{"compound": "free-standing ZrO2 slab (parent phase: monoclinic P21/c, orientation: (100), cation layers: 6)", "system": "lattice relaxed parallel to the surface, original as-cut areas, both faces bare", "method": "one-shot HSE06 on r2SCAN+rVV10 orbitals and geometries", "remark": "not checked against measurements; the k-mesh can miss a band edge", "EA (bulk band edge, mean of both faces) [eV]": 3.21}
{"compound": "unsupported (011) nanosheet comprising 7 cationic layers of orthorhombic Pca21-Hf0.5Zr0.5O2", "system": "spontaneous polarization along c, Hf/Zr/Hf/Zr plane sequence, bare slab", "method": "one-shot HSE06 on r2SCAN+rVV10 orbitals and geometries", "remark": "not checked against measurements; it may have no barrier to the lower form; only metastable; the k-mesh can miss a band edge", "electron affinity of the P+ face measured from the bulk EC [eV]": 0.42, "bulk-referenced electron affinity (negative polarization face) [eV]": 2.25}
{"compound": "a free-standing (100) film of 6 cation layers cut from antipolar orthorhombic (Pbca) HfO2", "system": "indexed on a 10.0 × 5.2 × 5.0 Å cell, with 1 × (O replaced by NH) on each face per 26 Å² cell", "method": "r2SCAN+rVV10", "remark": "not checked against measurements; sensitive to the arrangement of H; the k-mesh can miss a band edge", "EA (bulk band edge, mean of both faces) [eV]": 2.20}